Calculated properties

## an α-In2Se3-type monolayer of Ga2S2Se (S-Ga-S-Ga-Se from the bottom), the polar form is the one with its fourfold metal below, uniform polarization reversal at fixed lattice, starting with the fourfold metal below and sixfold above, s is the path length over all atoms
r2SCAN+rVV10 results
remark: not checked against measurements
out-of-plane offset of the central anion from the metals' mean height, positive upward, at s = 0.35 Å: 0.33 Å
out-of-plane offset of the central anion from the metals' mean height, positive upward, at s = 0.67 Å: 0.30 Å
out-of-plane offset of the central anion from the metals' mean height, positive upward, at s = 0.99 Å: 0.24 Å
out-of-plane offset of the central anion from the metals' mean height, positive upward, at s = 1.31 Å: 0.18 Å
out-of-plane offset of the central anion from the metals' mean height, positive upward, at s = 1.72 Å: 0.09 Å
out-of-plane offset of the central anion from the metals' mean height, positive upward, at s = 2.07 Å: 0.01 Å